According to r²SCAN+rVV10, 2H-LiTaS<sub>2</sub> has a density of 6.75 g/cm³, an energy above competing phases of -55 meV/atom and a cohesive energy of 5.49 eV/atom.